Formula; Symmetry; Case; Functional; E_surf [J/m^2]
HgPt2Pd4Mg5; No. 99; (001) surface plane; r2SCAN meta-GGA; 1.08
SnLa3; No. 221; (110) surface plane; GGA-PBE; 0.89
Ni12SrB6; No. 166; (11-20) surface plane, spin polarisation off; r2SCAN meta-GGA; 2.27
SnCdCl6; No. 148; (10-11) surface plane; r2SCAN+rVV10; 0.25